1. electron-induced loss of a singly charged fluorine cation from gas-phase IrF5 leaving neutral IrF4 and 2 free electrons: PBE0-D3(BJ)//ωB97X-D3(BJ) (remark: not checked against measurements; includes a large, rough spin-orbit shift) thermodynamic energy threshold E_thr at 0 K 19.36 eV
2. gas-phase dissociative ionization e⁻ + SiPh(OMe)3 → Si(OMe)3⁺ + Ph + 2 e⁻: B2GP-PLYP-D3(BJ)//ωB97X-D3(BJ) (remark: not checked against measurements) thermodynamic energy threshold E_thr at 0 K 10.59 eV
3. the gas-phase ion-pair formation e⁻ + NtBu → tBu⁻ + N⁺ + e⁻, parent molecule: tert-butylnitrene: ωB97M-V//ωB97X-D3(BJ) (remark: not checked against measurements) thermodynamic energy threshold E_thr at 0 K 17.77 eV
4. electron-induced loss of a singly charged fluorine cation from gas-phase WFCl leaving neutral WCl and 2 free electrons: CCSD(T)//ωB97X-D3(BJ) (remark: not checked against measurements; includes a large, rough spin-orbit shift; a ground state's spin is unsure) thermodynamic energy threshold E_thr at 0 K 23.34 eV
5. gas-phase ion-pair formation e⁻ + Al(acac)3 → Al(acac)2⁺ + acac⁻ + e⁻, acac: acetylacetonato: ωB97M-V//ωB97X-D3(BJ) (remark: not checked against measurements) thermodynamic energy threshold E_thr at 0 K 6.34 eV
6. the gas-phase dissociative ionization e⁻ + HfCp(NH2)2 → HfCp(NH2)⁺ + NH2 + 2 e⁻: r2SCAN-D4//ωB97X-D3(BJ) (remark: not checked against measurements) thermodynamic energy threshold E_thr at 0 K 10.28 eV
7. capture of a free electron by vapor-phase CuCl(OH2) with dissociation to CuCl⁻ + H2O: r2SCAN-D4//ωB97X-D3(BJ) (remark: not checked against measurements) thermodynamic energy threshold E_thr at 0 K -0.23 eV
8. gas-phase dissociative ionization e⁻ + Zn(NMe2) → Zn⁺ + NMe2 + 2 e⁻: PBE0-D3(BJ)//ωB97X-D3(BJ) (remark: not checked against measurements) thermodynamic energy threshold E_thr at 0 K 9.66 eV
9. the gas-phase dissociative ionization e⁻ + SbO2 → SbO + O⁺ + 2 e⁻: B2GP-PLYP-D3(BJ)//ωB97X-D3(BJ) (remark: not checked against measurements) thermodynamic energy threshold E_thr at 0 K 16.53 eV
10. the gas-phase ion-pair formation e⁻ + PH(OMe) → P(OMe)⁺ + H⁻ + e⁻: ωB97M-V//ωB97X-D3(BJ) (remark: not checked against measurements) thermodynamic energy threshold E_thr at 0 K 10.19 eV
11. electron-induced heterolytic cleavage AsClBr → AsBr⁺ + Cl⁻ in the gas phase: ωB97M-V//ωB97X-D3(BJ) (remark: not checked against measurements) thermodynamic energy threshold E_thr at 0 K 8.26 eV
12. gas-phase dissociative ionization e⁻ + SiCpH2 → SiCpH + H⁺ + 2 e⁻: r2SCAN-D4//ωB97X-D3(BJ) (remark: not checked against measurements) thermodynamic energy threshold E_thr at 0 K 15.95 eV
13. the gas-phase dissociative ionization e⁻ + CCl2Br2 → CClBr2 + Cl⁺ + 2 e⁻: ωB97M-V//ωB97X-D3(BJ) thermodynamic energy threshold E_thr at 0 K 15.92 eV
14. electron-attachment-induced dissociation of gaseous GaF3(thf) into F and a loose complex of fragments with overall formula GaF2(thf)⁻, thf: tetrahydrofuran: r2SCAN-D4//ωB97X-D3(BJ) (remark: not checked against measurements) thermodynamic energy threshold E_thr at 0 K 3.30 eV
15. dissociative electron ionisation of isolated Se(SH)2 (products: Se(SH), SH⁺, 2 e⁻): ωB97M-V//ωB97X-D3(BJ) (remark: not checked against measurements) thermodynamic energy threshold E_thr at 0 K 12.53 eV
16. gas-phase ion-pair formation e⁻ + AcOMe → CH3OC(O)CH2⁺ (rearranged) + H⁻ + e⁻, parent molecule: methyl acetate: PBE0-D3(BJ)//ωB97X-D3(BJ) (remark: not checked against measurements) thermodynamic energy threshold E_thr at 0 K 11.91 eV